First-principles data

| crystal | symmetry | method | net spin moment [μB/atom] |
|---|---|---|---|
| CdMnSe2 | Pm | DFT (PBEsol) | 0.00 |